* Al3RuSc2 (No. 194): r2SCAN pressure coefficient dω/dp of the highest optical phonon 6.4 cm-1/GPa, mode Grüneisen parameter γ of the highest optical phonon 1.58, bulk modulus B 118 GPa
* CsGeS5Ta (No. 2): HSE06+SOC intrinsic thermopower at 900 K -659 μV K⁻¹
* Ba3BiO6Sr (No. 148): r2SCAN highest polar LO phonon frequency 497 1/cm
* Ag3AlGa2Se6 (No. 82): r2SCAN orientation-averaged linear expansion coefficient α(300 K) 6.2 ×10⁻⁶ K⁻¹, mean α_L (300–1000 K) 6.7 ×10⁻⁶ K⁻¹, fully quasi-harmonic thermal expansion coefficient at 300 K 6.5 ×10⁻⁶ K⁻¹, average Gruneisen parameter at 300 K 0.67, thermal pressure coefficient γ_V at 300 K 1.1 MPa/K, zero-point volume expansion 0.39 % of volume
* NaO2Y (No. 15), evaluated at temperature T = 300 K: r2SCAN frequency at which the normalised accumulated lattice thermal conductivity for 100 nm crystallites reaches 50% 88 1/cm, frequency at which the normalised accumulated lattice thermal conductivity for 100 nm crystallites reaches 90% 260 1/cm
* GaLaOS2 (No. 29): r2SCAN average phonon frequency of the La atoms 130 1/cm, average phonon frequency of the Ga atoms 183 1/cm, average phonon frequency of the O atoms 360 1/cm, average phonon frequency of the S atoms 247 1/cm
* AuScSe3Sr (No. 11), electron transport: HSE06+SOC Seebeck coefficient α for a doping density of 1e+18/cm³ at 600 K -439 μV K⁻¹, Seebeck coefficient α for a doping density of 1e+19/cm³ at 600 K -318 μV K⁻¹, Seebeck coefficient α for a doping density of 1e+20/cm³ at 600 K -141 μV K⁻¹
* IrPTe (No. 61), electron transport: r2SCAN+SOC (remark: The undoped crystal's own electrons and holes change the coefficient by 10 μV/K or more up to 10¹⁸ per cm³ at 900 K, and the second set's often at heavier doping and lower temperature too. Those values hang on the gap, and on giving electrons and holes the same relaxation time. r2SCAN usually makes a gap too narrow. HSE06 gives these bands a gap of 1.54 eV) Seebeck coefficient α for a doping density of 1e+18/cm³ at 300 K -486 μV K⁻¹, Seebeck coefficient α for a doping density of 1e+19/cm³ at 300 K -291 μV K⁻¹, Seebeck coefficient α for a doping density of 1e+20/cm³ at 300 K -119 μV K⁻¹, Seebeck coefficient α for a doping density of 1e+21/cm³ at 300 K -39 μV K⁻¹
* TaW (No. 74): r2SCAN TCR at 300 K 0.36 % per K, volume resistivity at 77 K 1.2 μΩ·cm, resistivity of a 8 nm nanowire along the most favorable of the three axes at 300 K 16 μΩ·cm, current-weighted carrier mean free path ℓ (300 K) 11 nm, Drude scattering time τ at 300 K 13 fs, electronic thermal conductivity from the Wiedemann–Franz law at 300 K 89 W/m·K
* Ba2CuO2Se2Zn (No. 156), evaluated at temperature T = 300 K: r2SCAN κ_ph ∥ a 2.7 W/m·K, κ_lat (b axis) 2.7 W/m·K, c-axis phonon thermal conductivity k_ph 1.5 W/m·K
* Cr4CuGaSe8 (No. 216), evaluated at temperature T = 300 K: r2SCAN median free path of the heat carriers 110 nm, median v_g (heat carriers) 2.4 km/s, median phonon lifetime (heat-carrying modes) 34 ps
* S2Sb (No. 12): r2SCAN+SOC intrinsic conductivity per unit relaxation time (σ/τ) along the best-conducting principal axis at T = 600 K 5.9e-05 ×10¹⁸ per Ω m s, intrinsic conductivity per unit relaxation time (σ/τ) along the best-conducting principal axis at T = 900 K 0.0073 ×10¹⁸ per Ω m s, undoped electrical conductivity over relaxation time along the second principal axis at 600 K 3.9e-05 ×10¹⁸ per Ω m s, undoped electrical conductivity over relaxation time along the second principal axis at 900 K 0.0046 ×10¹⁸ per Ω m s, undoped σ/τ along the least conducting axis at 600 K 5.5e-06 ×10¹⁸ per Ω m s, undoped σ/τ along the least conducting axis at 900 K 0.00069 ×10¹⁸ per Ω m s